Simulation summary

Task: estimate the rev-vdW-DF2 result for adsorbed AlCl on Al/Co-terminated CoAl(110).
Answer: shortest bond from adsorbate Al to surface Co 2.35 Å, shortest bond from adsorbate Al to surface Al 2.76 Å and Al-Cl bond length within the adsorbate 2.10 Å